{"compound": "HoAu3Al7", "space_group": "R-3c", "method": "r²SCAN+rVV10", "remark": "4f levels left out", "calculated E_gap [eV]": 0.0}
{"compound": "AuTl₈(100)", "space_group": "I4/mmm", "method": "PBEsol", "surface energy per unit area [J/m2]": 0.3}
{"compound": "V3AlC2", "space_group": "P63/mmc", "method": "r2SCAN", "total magnetic moment per atom [μB/atom]": 0.0}
{"compound": "Cu₂MgIn₂S₅", "space_group": "Cm", "method": "r2SCAN", "B_0 [GPa]": 70}
{"compound": "SiSe", "space_group": "Pnma", "method": "strained cells' stresses (r²SCAN+D4)", "longitudinal modulus used as AMSET input [GPa]": 48}
{"compound": "Sc4IrTe", "space_group": "Pnma", "method": "Meep, on r²SCAN+rVV10", "extinction ratio of the wire-grid polariser at a wavelength of 365 nm [dB]": 28.9, "wire grid polarizer transmission (365 nm) [%]": 65}
{"compound": "Nd₂NiAl₄Ge₂", "space_group": "I4/mmm", "method": "phonons alone in r²SCAN, at 300 K", "electronic mean free path ℓ at T = 300 K calculated with r²SCAN [nm]": 8.0}
{"compound": "LaZrPd₆", "space_group": "P4/mmm", "method": "r2SCAN", "total magnetic moment per atom [μB/atom]": 0.0}
{"compound": "Te₃SeO₈", "space_group": "P-1", "method": "r²SCAN+rVV10", "B_0 [GPa]": 44}
{"compound": "Ba2Ag3In2", "space_group": "Cmcm", "method": "r2SCAN", "Fermi velocity (RMS average) [10⁵ m/s]": 4.78, "ω_p,a [eV]": 3.16, "plasma energy along the b direction [eV]": 2.85, "plasma frequency along the c axis [eV]": 3.53}
{"compound": "Tl₂MnSnTe₄", "space_group": "I-42m", "method": "PBEsol+U, on the structure from r²SCAN, of the electrons alone, at long wavelengths", "refractive index (RI)": 3.600, "double refraction": 0.097}
{"compound": "BiIn₄Te₃", "space_group": "I4/mmm", "method": "r²SCAN+rVV10", "transport spin polarization (negative if minority spins dominate) [%]": 0.00, "Fermi velocity (RMS average) [10⁵ m/s]": 11.47, "minimum plasma frequency over all directions [eV]": 5.79, "resistivity–mean free path product [10⁻¹⁶ Ω m²]": 15.5, "(ρλ)_min (best transport axis) [10⁻¹⁶ Ω m²]": 14.6, "resistivity–mean free path product along the least favorable axis [10⁻¹⁶ Ω m²]": 17.5}